First-principles data

Task: estimate the r²SCAN on HSE06 geometries result for silicon-site arsenic adjacent to silicon-site titanium in 4H-SiC (4H polytype, charge 0, spin 1/2, on the hexagonal site of Si and the quasi-cubic site of Si, about Cs symmetry, nucleus: Ti with 4 C at 2.01 to 2.13 Å, part of the defect and with the most spin).
Answer: Voronoi spin population of the atom 0.726 electrons